Au3Ac3As4 (I-43d) by DFT-r2SCAN → mass density 10.17 g/cc, decomposition energy ΔE_d (compound minus competing phases) 61 meV per atom, E_coh per atom 4.26 eV per atom
SnBeCu2Te4 (I-4) by r²SCAN+rVV10 → mass density 5.96 g/cc, decomposition energy ΔE_d (compound minus competing phases) 15 meV per atom, E_coh per atom 3.43 eV per atom
ZnRu2B2 (Cmmm) by DFT-r2SCAN → mass density 9.16 g/cc, decomposition energy ΔE_d (compound minus competing phases) 93 meV per atom, E_coh per atom 5.51 eV per atom, DOS at E_F 0.36 per eV per atom
lithium metaborate (C2/m) by DFT-r2SCAN → mass density 2.13 g/cc, decomposition energy ΔE_d (compound minus competing phases) 237 meV per atom, E_coh per atom 5.69 eV per atom; vs lab value: LiBO2 (phase not stated): density = 2.18 g/cm³ (298 K, monoclinic)
Al2Ba3Si3 (P-62m) by vdW-DF3-opt2 → mass density 3.87 g/cc, decomposition energy ΔE_d (compound minus competing phases) 89 meV per atom, DOS at E_F 0.38 per eV per atom
VTiO2 (R-3m) by DFT-r2SCAN → mass density 5.18 g/cc, decomposition energy ΔE_d (compound minus competing phases) 126 meV per atom, E_coh per atom 6.21 eV per atom, DOS at E_F 0.43 per eV per atom
CuGa (P-6m2) by r²SCAN+rVV10 → mass density 8.28 g/cc, decomposition energy ΔE_d (compound minus competing phases) 100 meV per atom, E_coh per atom 3.60 eV per atom, DOS at E_F 0.22 per eV per atom
Hg2PtPd (I4/mmm) by DFT-r2SCAN → mass density 16.61 g/cc, decomposition energy ΔE_d (compound minus competing phases) 31 meV per atom, E_coh per atom 2.79 eV per atom, DOS at E_F 0.24 per eV per atom
ULi4O5 (I4/m) by DFT-r2SCAN → mass density 5.78 g/cc, decomposition energy ΔE_d (compound minus competing phases) -21 meV per atom, E_coh per atom 5.31 eV per atom
V2TiN3 (R-3m) by DFT-r2SCAN → mass density 6.02 g/cc, decomposition energy ΔE_d (compound minus competing phases) 127 meV per atom, E_coh per atom 6.16 eV per atom, DOS at E_F 0.48 per eV per atom
ZrHfHgSrO6 (Pc) by DFT-r2SCAN → mass density 8.02 g/cc, decomposition energy ΔE_d (compound minus competing phases) 64 meV per atom, E_coh per atom 6.10 eV per atom
Co4MnTiGe2 (I4_1/amd) by DFT-r2SCAN → mass density 8.45 g/cc, decomposition energy ΔE_d (compound minus competing phases) -5 meV per atom, E_coh per atom 4.71 eV per atom, DOS at E_F 0.14 per eV per atom
Nb3Pb4BiTe2 (P4/mmm) by r²SCAN+rVV10 → mass density 9.73 g/cc, decomposition energy ΔE_d (compound minus competing phases) 70 meV per atom, E_coh per atom 4.18 eV per atom, DOS at E_F 0.62 per eV per atom
VF2 (Pmn21) by r²SCAN+U → mass density 3.86 g/cc, decomposition energy ΔE_d (compound minus competing phases) 28 meV per atom; vs lab value: VF2 (P42/mnm): density = 3.96 g/cm³ (293 K)
W2Ca3O3N4 (Cmc2_1) by rev-vdW-DF2 → mass density 6.40 g/cc
InCsGe2Br6 (R3) by r²SCAN+rVV10 → mass density 4.23 g/cc, decomposition energy ΔE_d (compound minus competing phases) 100 meV per atom, E_coh per atom 2.95 eV per atom
Na2Cs2Se (R-3m) by DFT-PBEsol → mass density 2.75 g/cc, decomposition energy ΔE_d (compound minus competing phases) 86 meV per atom, DOS at E_F 0.16 per eV per atom
Mo2LiN3 (R-3m) by DFT-PBEsol → mass density 7.09 g/cc, DOS at E_F 0.18 per eV per atom
CuGaSeS (I212121) by DFT-r2SCAN → mass density 5.04 g/cc, decomposition energy ΔE_d (compound minus competing phases) 8 meV per atom, E_coh per atom 3.69 eV per atom
MgLa2Si2S2 (R-3m) by DFT-PBEsol → mass density 4.73 g/cc, decomposition energy ΔE_d (compound minus competing phases) 33 meV per atom, DOS at E_F 0.25 per eV per atom
PtLi2Ge (F-43m) by DFT-r2SCAN → mass density 8.67 g/cc, decomposition energy ΔE_d (compound minus competing phases) -33 meV per atom, E_coh per atom 3.84 eV per atom, DOS at E_F 0.32 per eV per atom
Sn7TiMg8N16 (R-3m) by DFT-r2SCAN → mass density 6.10 g/cc, decomposition energy ΔE_d (compound minus competing phases) 83 meV per atom, E_coh per atom 4.23 eV per atom
NbTlI6 (R3) by r²SCAN+rVV10 → mass density 5.47 g/cc, decomposition energy ΔE_d (compound minus competing phases) 16 meV per atom, E_coh per atom 2.79 eV per atom
ZnCuMg (Imma) by DFT-r2SCAN → mass density 5.72 g/cc, decomposition energy ΔE_d (compound minus competing phases) -19 meV per atom, E_coh per atom 2.57 eV per atom, DOS at E_F 0.23 per eV per atom